First-principles data

crystal  case  theory  remark  result
Fe adatom on free-standing 1H-WS₂ monolayer with a WS_3 vacancy cut from the upper face, one W removed with three of its S neighbours  adsorbed from above, 77-atom sheet supercell  r2SCAN+rVV10  -  HOMO level, with the atom-side vacuum level as zero -5.69 eV; energy of the lowest unoccupied state referenced to the atom-side vacuum level -5.47 eV
one Co atom on free-standing monolayer 1H-WS2 with two neighbouring empty S columns  where it lands, in a periodic sheet of 77 atoms  HSE06+rVV10 on r2SCAN+rVV10 geometries  -  HOMO level, with the atom-side vacuum level as zero -5.53 eV; energy of the lowest unoccupied state referenced to the atom-side vacuum level -4.64 eV
single K adatom on a free-standing pristine 1H-MoTe₂ monolayer  adsorbed state, 63-atom supercell of the sheet  r2SCAN+rVV10  the spin state depends on the k-mesh  HOMO level, with the atom-side vacuum level as zero -2.99 eV; energy of the lowest unoccupied state referenced to the atom-side vacuum level -2.85 eV
one Pd atom on free-standing monolayer h-BN with a single B vacancy, at 6% biaxial tension  where it lands, in a periodic sheet of 71 atoms  r2SCAN+rVV10  -  HOMO level, with the atom-side vacuum level as zero -5.10 eV; energy of the lowest unoccupied state referenced to the atom-side vacuum level -4.62 eV
lone antimony atom on a free-standing one-layer 1T-ZrS₂ membrane with two S vacancies, one in each face and as near each other as possible  adsorbed state, 46-atom supercell of the sheet  r2SCAN+rVV10  the spin state depends on the k-mesh  HOMO level, with the atom-side vacuum level as zero -5.35 eV; energy of the lowest unoccupied state referenced to the atom-side vacuum level -5.19 eV
one Pt atom on free-standing pristine monolayer 1T-ZrS2  where it lands, in a periodic sheet of 48 atoms  HSE06+rVV10 on r2SCAN+rVV10 geometries  -  HOMO level, with the atom-side vacuum level as zero -6.68 eV; energy of the lowest unoccupied state referenced to the atom-side vacuum level -5.03 eV
one V atom on free-standing monolayer h-BN with a four-atom hole (one N and its three neighbours) whose 6 rim atoms are replaced by O  where it lands, in a periodic sheet of 68 atoms  r2SCAN+rVV10  -  HOMO level, with the atom-side vacuum level as zero -2.39 eV; energy of the lowest unoccupied state referenced to the atom-side vacuum level -1.64 eV
one Ta atom on free-standing pristine monolayer 1T-HfS2  where it lands, in a periodic sheet of 48 atoms  HSE06+rVV10 on r2SCAN+rVV10 geometries  -  HOMO level, with the atom-side vacuum level as zero -5.46 eV; energy of the lowest unoccupied state referenced to the atom-side vacuum level -4.79 eV
one Sb atom on a free-standing 1H-MoSe₂ sheet missing one complete MoSe_6 trigonal prism  adsorbed state, 74-atom supercell of the sheet  HSE06+rVV10 on r2SCAN+rVV10 geometries  -  HOMO level, with the atom-side vacuum level as zero -5.60 eV; energy of the lowest unoccupied state referenced to the atom-side vacuum level -5.05 eV
single K adatom on a free-standing pristine 1H-MoSe₂ monolayer  adsorbed state, 81-atom supercell of the sheet  r2SCAN+rVV10  the spin state depends on the k-mesh  HOMO level, with the atom-side vacuum level as zero -3.12 eV; energy of the lowest unoccupied state referenced to the atom-side vacuum level -3.03 eV
lone hafnium adatom on suspended monolayer 1H-WS₂ with a tungsten monovacancy  adsorbed state, 80-atom supercell of the sheet  HSE06+rVV10 on r2SCAN+rVV10 geometries  -  HOMO level, with the atom-side vacuum level as zero -6.06 eV; energy of the lowest unoccupied state referenced to the atom-side vacuum level -5.50 eV
lone tantalum atom on a free-standing one-layer 1T-ZrS₂ membrane with two S vacancies, one in each face and as near each other as possible  adsorbed state, 46-atom supercell of the sheet  HSE06+rVV10 on r2SCAN+rVV10 geometries  -  HOMO level, with the atom-side vacuum level as zero -5.27 eV; energy of the lowest unoccupied state referenced to the atom-side vacuum level -4.93 eV
one Ag atom on free-standing monolayer 1H-WS2 with O in place of one S of the upper face  where it lands from above, in a periodic sheet of 81 atoms  r2SCAN+rVV10  -  HOMO level, with the atom-side vacuum level as zero -4.46 eV; energy of the lowest unoccupied state referenced to the atom-side vacuum level -3.99 eV
single Y atom on freestanding monolayer h-BN with a tetravacancy (one B and its three nearest neighbours missing)  adsorbed state, 68-atom supercell of the sheet  HSE06+rVV10 on r2SCAN+rVV10 geometries  -  HOMO level, with the atom-side vacuum level as zero -3.48 eV; energy of the lowest unoccupied state referenced to the atom-side vacuum level -2.27 eV
lone rhenium adatom on suspended monolayer 1H-WS₂ with a tungsten monovacancy  adsorbed state, 80-atom supercell of the sheet  r2SCAN+rVV10  the spin state depends on the k-mesh  HOMO level, with the atom-side vacuum level as zero -4.29 eV; energy of the lowest unoccupied state referenced to the atom-side vacuum level -4.06 eV
free-standing monolayer h-BN with a four-atom hole (one B and its three neighbours)  simulation cell: periodic layer of 68 atoms  HSE06+rVV10 on r2SCAN+rVV10 geometries  -  E_HOMO vs. vacuum -6.78 eV; energy of the lowest unoccupied state referenced to the vacuum level -1.82 eV
one Ru atom on free-standing monolayer h-BN with a four-atom hole (one B and its three neighbours)  where it lands, in a periodic sheet of 68 atoms  HSE06+rVV10 on r2SCAN+rVV10 geometries  -  HOMO level, with the atom-side vacuum level as zero -5.04 eV; energy of the lowest unoccupied state referenced to the atom-side vacuum level -2.49 eV
one Na atom on free-standing monolayer 1H-MoS2 with a vacancy of one Mo and all its six S neighbours  where it lands, in a periodic sheet of 74 atoms  HSE06+rVV10 on r2SCAN+rVV10 geometries  -  HOMO level, with the atom-side vacuum level as zero -5.78 eV; energy of the lowest unoccupied state referenced to the atom-side vacuum level -5.02 eV
Mn adatom on free-standing single-layer 1T-PtSe₂ with a V_Pt monovacancy  adsorbed from above, 47-atom sheet supercell  HSE06+rVV10 on r2SCAN+rVV10 geometries  -  HOMO level, with the atom-side vacuum level as zero -6.02 eV; energy of the lowest unoccupied state referenced to the atom-side vacuum level -4.70 eV
one Ca atom on free-standing monolayer h-BN with a four-atom hole (one N and its three neighbours) whose 6 rim atoms are replaced by O  where it lands, in a periodic sheet of 68 atoms  HSE06+rVV10 on r2SCAN+rVV10 geometries  -  HOMO level, with the atom-side vacuum level as zero -2.30 eV; energy of the lowest unoccupied state referenced to the atom-side vacuum level -1.48 eV
lone chromium atom on a free-standing one-layer 1T-PtS₂ membrane with two S vacancies, one in each face and as near each other as possible  adsorbed state, 46-atom supercell of the sheet  HSE06+rVV10 on r2SCAN+rVV10 geometries  -  HOMO level, with the atom-side vacuum level as zero -5.98 eV; energy of the lowest unoccupied state referenced to the atom-side vacuum level -5.12 eV
Pd adatom on free-standing 1H-WSe₂ monolayer with a WSe_3 vacancy cut from the upper face, one W removed with three of its Se neighbours  adsorbed from above, 77-atom sheet supercell  HSE06+rVV10 on r2SCAN+rVV10 geometries  -  HOMO level, with the atom-side vacuum level as zero -5.44 eV; energy of the lowest unoccupied state referenced to the atom-side vacuum level -4.60 eV
one Ta atom on a free-standing trigonal-prismatic (1H) MoTe₂ monolayer missing one Te atom from its upper face  adsorbed from above, 62-atom sheet supercell  HSE06+rVV10 on r2SCAN+rVV10 geometries  -  HOMO level, with the atom-side vacuum level as zero -4.78 eV; energy of the lowest unoccupied state referenced to the atom-side vacuum level -3.72 eV
free-standing monolayer 1H-MoSe2 with two neighbouring empty Se columns  simulation cell: periodic layer of 77 atoms  r2SCAN+rVV10  -  E_HOMO vs. vacuum -5.41 eV; energy of the lowest unoccupied state referenced to the vacuum level -4.77 eV